Computed values

We ran r2SCAN+rVV10 on HgRuCl₆ (C2/m) and found that its Neel temperature is 17 K, its mean field temperature is 38 K and its Curie Weiss temperature is -35 K.